Computed values

La4LuZr3Bi2Sb2 (C2); r2SCAN meta-GGA; density 7.845 g/cm³; mean distance to the nearest neighbour 3.166 Å; lattice constant a 6.360 Å; lattice constant b 17.43 Å; lattice constant c 6.360 Å; β of the conventional cell 90.66 °
Au2SnSb (P4/mmm), -0.8% uniaxial strain along [110]; PET-MAD-S 1.6 (machine-learned potential); volume 23 Å³ per atom